Simulation summary

SiO2 on Si(001), Si dangling bond (backed by three Si, a centre of the Pb family) near the interface, 0.9 Å into the Si from interface 1, total charge 0, reaction: Si-H + H2O → Si-OH + H2 / r2SCAN+rVV10 (remark: one path at one site in one model; not checked against measurements) / saddle-point energy measured from the neutral passivated site and a gas-phase H2O molecule at infinite separation: 1.25 eV / energy of the final configuration relative to an isolated uncharged passivated centre and one H2O molecule in vacuum: -0.71 eV
substrate-free film with 6 layers of cations cut parallel to (001) from a theta-phase Al2O3 crystal (C2/m), each face with 3 O swapped for 2 N, 1 times, per 34 Å² cell, 2 × 1 lateral supercell, indexing cell 11.8 × 2.9 × 5.6 Å / PBEsol on r2SCAN+rVV10 geometries (remark: not checked against measurements) / ΔE_rxn for the bare film reacting with NH3 to release H2O, per 3 O exchanged for 2 N (negative = exothermic): 4.878 eV
polar orthorhombic Hf0.5Zr0.5O2(111) thin film (space group Pca2_1) with platinum (111) top and bottom electrodes shorted together, 6 cation planes thick, ordered alloy, fcc Pt strained to fit the film, abrupt single-domain model, polarization counted from cubic fluorite, with Y in place of all the outermost cations and 1/2 O removed for each outermost cation at its top interface, polarized away from the top interface / r2SCAN+rVV10 (remark: not checked against measurements) / internal electric field along the film normal (positive along the polarization): -6.5 MV/cm
C–H scission of CpH* to (Cp)* and H* over the Ti5Si3(0001) facet terminated by silicon and titanium / harmonic transition-state theory on r2SCAN+rVV10//rev-vdW-DF2 (remark: the same calculation in rev-vdW-DF2 missed its lab check on barriers; run without spin, with rev-vdW-DF2's change with spin added; the program warned about an electronic state) / log10 kf(200 °C) in s⁻¹: 7.9 / log10 kf(300 °C) in s⁻¹: 8.8 / log10 kf(400 °C) in s⁻¹: 9.5 / log10 of the backward rate constant in site⁻¹ s⁻¹ at 300 °C and unit coverages: -4.3 / log₁₀ of the surface reaction probability per collision from the gas phase at 300 °C: 0.0
GaAlAs2 (P-4m2) with S on 3.12% of the As sites (6.8×10²⁰ cm⁻³), ordered alloy, periodic array of neutral dopants, at the undoped r2SCAN lattice, no spin-orbit coupling / LAK on r2SCAN geometries (remark: not checked against measurements) / E(lowest split CBM level, doped) − E_CBM(undoped): -0.200 eV / lowest-sublevel spectral weight of the split conduction band minimum (CBM): 34 % / doping-induced energy shift of the second level from the bottom of the split CB edge manifold: -0.046 eV / spectral weight (split conduction band edge, 2nd-lowest level): 48 % / doping-induced shift of the third-lowest CBM sublevel: 0.089 eV / spectral weight of the third-lowest split conduction-band-edge level: 13 %
monoclinic HfO2 (P2_1/c), hydrogen-tantalum pair (H_i–Ta_Hf), net magnetization 0 μB (q = 0), 1 μB (q = -1) / r2SCAN (remark: the host also self-traps holes; such values missed their lab check) / free-to-bound emission linewidth at 0 K (hole capture in charge state -1): 0.50 eV
a shorted capacitor of polar (Pca21) Hf0.5Zr0.5O2 (001) between V(111) electrodes, 8 cation planes thick, ordered alloy, bcc V strained to fit the film, abrupt single-domain model, polarization counted from cubic fluorite / PBEsol on r2SCAN+rVV10 geometries (remark: the same calculation in r2SCAN+rVV10 missed its lab check; an electrode reconstructed; includes any change in the interface's bonding) / electron barrier with polarization pointing away from the electrode minus that with it pointing toward the electrode: -0.20 eV
β-Si3N4(0001) with respective NH2 and NH surface densities of 6.0 and 6.0 nm⁻², reaction N-SiH2(NEt2)* + NH3 + NH3 → N-SiH2(NH2)* + HNEt2 + NH3 (co-reactant's ligand exchange; following N-H* + SiH2(NEt2)2 → N-SiH2(NEt2)* + HNEt2; the grafted Si is bonded to one NH of the surface), 1.50 nm² surface cell / transition-state theory on HSE06-D3(BJ)//r2SCAN+rVV10 with a ωB97M-V cluster correction (remark: r2SCAN+rVV10 missed its lab check on barriers) / log10(kf/s⁻¹) at 100 °C starting from the adsorbed pre-reaction complex: -9.6 / log10(kf/s⁻¹) at 200 °C starting from the adsorbed pre-reaction complex: -5.9 / log10(kf/s⁻¹) at 300 °C starting from the adsorbed pre-reaction complex: -3.5 / log10(kf/s⁻¹) at 400 °C starting from the adsorbed pre-reaction complex: -1.8
*CH3CH(CH3)OH → *CH3CH(CH3)O + *H on CH2CHCH2*-precovered Rh(111), 3.0 CH2CHCH2* nm⁻², 1.01 nm² surface supercell / RPBE//rev-vdW-DF2 (remark: any barrier to entering the layer is left out) / ETS − E(gas-phase reactant): 1.58 eV
*N2O → *NO + *N on (CH3)3CN*-precovered Mo(110), 2.9 (CH3)3CN* nm⁻², 1.75 nm² surface supercell / RPBE//rev-vdW-DF2 (remark: not checked against measurements; an adsorbed state may be short-lived; it may split as it lands) / reaction energy E_rxn, non-interacting separate adsorbates: -2.33 eV
H_i near the a-La2O3/a-SiO2 interface, within amorphous SiO2, 4.2 Å off interface 1, attached to 1 O in charge state q = +1, to 1 Si in charge state q = -1 / HISS (remark: one site in one model; not converged with the cell's size; its depth differs with its charge; the same calculation in HSE06 missed its lab check) / +1/-1 CTL referenced to the VBM of amorphous La2O3: 3.69 eV
N on Si's site near the interface of pseudomorphic Si0.75Ge0.25 on Si(001), d = 3.1 Å from interface 1 into Si0.75Ge0.25, NN: 4 Si / HSE06 (remark: one site in one model; this method missed its lab check) / effective U for charge state 0: 0.49 eV
clean Au(111), ordered monolayer of the phosphonic acid C11H25O4P (R-PO(OH)2 → RPO3H* + ½ H2, R = 11-hydroxyundecyl), 3.92 × 10¹⁴ molecules/cm², 2 per cell / r2SCAN+rVV10 on rev-vdW-DF2 geometries (remark: this kind of calculation missed its lab check; such changes were mostly too negative; without the herringbone reconstruction) / WF shift vs. uncoated substrate: 0.28 eV
bare Ga2O3(010) in its β phase, ordered monolayer of the amine C8H19N (R-NH2 → RNH2*, R = octyl), 2.91 × 10¹⁴ molecules/cm², 2 per cell / rev-vdW-DF2 (remark: this kind of calculation missed its lab check; such changes were mostly too negative; includes a rearrangement of the surface) / change in work function after coating, taken as the vacuum-level step with band bending neglected: -1.65 eV
4H-SiC, beryllium substitutional on silicon (Be_Si), 4H polytype, charge -1, Cs symmetry, local vibrational mode: the 2nd highest of 3, mainly a stretch of C-Be, in a phonon gap / r2SCAN / mode KE fraction on one C at 1.83 Å from defect Be (higher of 2 values): 0.36 / squared amplitude of the normalised mass-weighted eigenvector on a C atom 1.83 Å from the defect Be, smaller of 2 such values: 0.22 / fraction of the mode's kinetic energy localized on the defect's Be atom: 0.14
(111) CdF2, reaction Cd* + F* + HBr(g) → CdBr* + HF(g) at a top Cd atom (originally bonded to 7 F), surface unit cell of 1.50 nm² / ωB97M-V//r2SCAN+rVV10 (remark: not checked against measurements) / energy change on ligand uptake: -1.01 eV